Crystal & Symmetry & Case & Functional & Remark & Result & experimental value \\
\hline
KBi2 & Fd-3m & - & DFT-r2SCAN & - & average volume per atom 36.0 Å3/atom & - \\
Sr3SiO5 & No. 130 & - & DFT-r2SCAN & - & magnetic moment 0.00 μ_B/atom & - \\
ScTiPt2 & Fm-3m & - & r2SCAN, for the best-conducting or the mean polarisation & above a zero of ε1 at 2.43 eV that is too damped to count & lowest plasmon resonance energy (max-conductivity or avg. polarization) 12.18 eV & - \\
L12 YbIn3 & - & - & DFT-r2SCAN & - & r2SCAN resistivity of a square wire of width 8 nm at 300 K 26.6 μΩ cm & - \\
GeIBr & No. 59 & - & rev-vdW-DF2 & - & average volume per atom 32.9 Å3/atom & - \\
Cs2CdSn4 & No. 44 & - & r2SCAN+rVV10 & - & average volume per atom 46.7 Å3/atom & - \\
NaBa4Sb3O & No. 140 & - & r2SCAN+rVV10 & - & calculated Kane energy parameter of the lowest vertical band-to-band transition 0.08 eV; calculated energy of the absorption threshold above the fundamental gap 0.35 eV & - \\
Tl2Ba3N4 & No. 52 & - & DFT-r2SCAN & - & volumetric mass density 7.58 g/cm^3; signed distance to the hull of all other phases (positive above) 534 meV/atom; atomization energy per atom 3.36 eV atom⁻¹ & - \\
ordered Hf0.5Zr0.5N & No. 166 & compare: structure & LDA against the same structure & - & ΔE (LDA) relative to the lower-lying structure reported for this attempt 25 meV/atom & - \\
berlinite (AlPO4) & No. 152 & - & DFT-r2SCAN & - & ΔHf -2.86 eV atom⁻¹ & formation enthalpy -2.9942 eV/atom (berlinite, 298.15 K) \\
La(CN2)F & Cmcm & - & DFT-r2SCAN & - & ΔHf -1.90 eV atom⁻¹ & - \\
SnF4 & No. 160 & - & r2SCAN, with polar phonons by Feynman's polaron & - & mp* (large electron polaron) 0.843 m0 & - \\
Ba15Be4O12Te7 & P-3m1 & - & DFT-HSE06 & - & calculated min. direct gap 1.55 eV & - \\
ordered Sr0.5Ca0.5GaSi & No. 187 & - & DFT-r2SCAN & - & volumetric mass density 3.94 g/cm^3; signed distance to the hull of all other phases (positive above) 4 meV/atom; atomization energy per atom 3.69 eV atom⁻¹; total density of states (TDOS) at EF 0.39 per eV per atom & - \\
MgCd4Se5 & I-4 & - & r2SCAN+rVV10 with independent particles and r2SCAN+rVV10's gap & - & ion-clamped dielectric constant within the independent-particle approximation (IPA) 6.15; difference in optical absorption threshold between polarizations 0.01 eV & - \\
Na2Si2O5 & Cc & gap: G0W0 & the Bethe-Salpeter equation (on r2SCAN's bands) & - & Eb^BSE (lowest singlet exciton) 1.071 eV & - \\